Calculated properties

rev-vdW-DF2//r2SCAN+rVV10 gives the reaction HfI* + F* + HI(g) → HfI2* + HF(g) at a top Hf atom (originally bonded to 6 F) on amorphous HfF4 (1.39 nm² cell) (remark: not checked against measurements; one site of one small amorphous model) a reaction energy of the ligand's uptake of 0.49 eV.
r2SCAN on HSE06 geometries gives Fe on Ga's site next to interstitial H in wurtzite GaN in P63mc (charge 0, spin 2, about Cs symmetry, nucleus: Ga with 4 N at 1.93 to 1.96 Å, 2.75 Å from the atom with the most spin, mean of 2 alike) (remark: the isotropic part lacks core polarization; in a test radical the isotropic part was over 25% off the all-electron value) a ⁶⁹Ga isotropic hyperfine coupling of 4.62 MHz and an axial hyperfine coupling constant b of ⁶⁹Ga (with A∥ = a + 2b) of 0.74 MHz.
rev-vdW-DF2 gives the band of the symmetric B-H stretch of BH2 bonded to Si (one mode per cell) at the reacting site after the step BH3(g) → BH2* + H* (at an adatom and the nearest rest atom (bare Si and bare Si)) on clean Si(111)-2×2 with adatoms (cell area 1.5 nm²) (remark: the product may have lower forms) a mean bond distance of the stretching bonds of 1.202 Å.
r2SCAN-D4//ωB97X-D3(BJ) gives the gas-phase dissociative ionization e⁻ + MoCp2F2 → MoCp2F + F⁺ + 2 e⁻ (remark: not checked against measurements) a thermochemical onset at 0 K of 21.66 eV.
r2SCAN+rVV10//rev-vdW-DF2 gives the reaction COOH* → CO* + OH* on Ru/Si-terminated CsCl-type RuSi(110) (remark: not checked against measurements) a surface reaction energy ΔE, each adsorbate in its own cell of -0.93 eV.
transition-state theory on rev-vdW-DF2//r2SCAN+rVV10 gives the reaction WCl5 → WCl4* + Cl* at a full inhibitor layer of bis(dimethylamino)dimethylsilane (bound by SiMe2(NMe2)2 → SiC4H12N* + C2H6N*; 1.3 per nm²), less one molecule per cell, on bare W(110) (1.48 nm² cell, gas at 10 Pa) (remark: not checked against measurements; from a constrained structure, not a true saddle; other bonds change too; with estimated vibrations) a log10 of the net turnover frequency in s⁻¹ at 250 °C, neglecting competing reactions of 4.1, a log10 of the net turnover frequency in s⁻¹ at 400 °C, neglecting competing reactions of 4.0 and a log10 of the net turnover frequency in s⁻¹ at 550 °C, neglecting competing reactions of 4.0.
optB88-vdW//rev-vdW-DF2 predicts that the reaction NH3* + I* → NH2* + HI* on Ir(111) (remark: the same calculation in rev-vdW-DF2 missed its lab check; no saddle, and the path may rise further) has a maximum energy along the proposed reaction path, relative to the separately adsorbed reactants of 2.65 eV.
optB88-vdW//rev-vdW-DF2 gives the reaction Mo(N(CH3)2)2* → Mo(CH3NCH2)(N(CH3)2)* + H* on Si-terminated Mo3Si(110) (remark: the same calculation in rev-vdW-DF2 missed its lab check; the barrier may be too low, as DFT didn't follow the whole path) an activation energy (E_a) relative to the adsorbed reactant state of 1.05 eV.